Calculated properties

compound, space group, functional, remark, formation energy [eV per atom]
BaSrRb2Br6, P21/c, r²SCAN, doubtful: it includes the strain energy of another functional's geometry, -2.37